Task: estimate the r2SCAN+rVV10 result for orthorhombic germanium selenide.
Answer: electronic contribution to the dielectric constant 12.8

Task: estimate the PET-OMATPES (a learned potential that was trained on r2SCAN), at its own relaxed structure and not DFT's result for α-zinc phosphide.
Answer: E_f -0.28 eV per atom
When Zn3P2 (P42/nmc) is measured, the formation enthalpy is -38 kcal/mol (298 K).